Q: What does PET-OMat-S (machine-learned potential) give for N substituting for S in Nb3S in C2 (1 in 8)?
A: The substitution energy is 1.05 eV.

Q: What does HSE give for the point defect Hf_Cu in cubic copper(I) nitride (1 in 24) (remark: doubtful: it includes the strain energy of another functional's geometry)?
A: The substitution energy is 1.30 eV.

Q: What does PET-OMAD-S (machine-learned potential) give for the point defect Mo_Cu in CaCuO2 in P4/mmm, #123 (1 in 8)?
A: The substitution energy is -1.49 eV.

Task: estimate the SOGGA result for the point defect P_O (site 3 of 4) in Ba2WO5 in Pnma, #62 (1 in 20) (remark: doubtful: it includes the strain energy of another functional's geometry).
Answer: substitution energy 6.40 eV

Task: estimate the optB88-vdW result for the point defect Ga_Sn (site 1 of 2) in Ni6AuIn3Sn2 in Pmm2, #25 (1 in 4) (remark: doubtful: it includes the strain energy of another functional's geometry).
Answer: substitution energy -0.08 eV

Task: estimate the r²SCAN+D3(BJ) result for the point defect Te_Se (site 2 of 6) in HfZrTaSe6 in P3m1, #156 (1 in 24).
Answer: substitution energy 1.00 eV

Task: estimate the PET-OMat-S (machine-learned potential) result for Ge substituting for Ga in In3GaBi4 in P-43m (1 in 4).
Answer: substitution energy 0.32 eV

Task: estimate the HSE result for the point defect Al_Zn in La2Zn2AsSbO2 in P4mm, #99 (1 in 8) (remark: doubtful: it includes the strain energy of another functional's geometry).
Answer: substitution energy 0.74 eV